DFT-r2SCAN gives Au (Fm-3m) (shear plane (001), shear direction [100], remaining stresses zero) a length of the most stretched Au–Au bond at 6.5% shear strain of 3.057 Å, a length of the most stretched Au–Au bond at 7% shear strain of 3.073 Å and a length of the most stretched Au–Au bond at 10.5% shear strain of 3.180 Å.